When NiPt3Al (space group Cm) is calculated with RPA@r2SCAN, the ΔH_mix relative to Ni₄Al (I4/m) and Pt₄Al (I4/m) is -77.72 meV atom⁻¹.